Computed values

r²SCAN run on LaY2Ir7B2 (R-3m) finished: volume = 16.0 Å^3/atom
PBEsol+DMFT at 600 K with a fixed double counting run on rhombohedral Ni₃Se₂, double counting: fixed, kelvin: 600 finished: proportion of states on the magnetic ions at the poorer edge of the DMFT band gap, defined as 0 if the gap is absent or set by a broad band = 0.0 %
r²SCAN run on hexagonal BeRe₃Si₂V₃ (#189) finished: volume = 12.8 Å^3/atom
PBE run on tetragonal Ga₇Hf₂ (#123) finished: formation energy per atom = -0.31 eV per atom
HSE06 run on monoclinic I₄SiSr₄ (#12) finished: calculated min. direct gap = 0.81 eV
r2SCAN+rVV10 run on O3-NaO₂Rh finished: theoretical density = 6.18 g cm⁻³, decomposition energy ΔEd (compound minus competing phases) = -83 meV per atom, atomization energy per atom = 4.55 eV per atom
HSE06 run on reidite (ZrSiO4) (I41/a) finished: formation energy per atom = -3.21 eV per atom; vs experiment: ZrSiO4 (phase not stated): formation enthalpy -2022.1 kJ/mol (298 K)
r2SCAN+rVV10 run on BaPtCl6 (P63/m) finished: calculated bandgap = 1.89 eV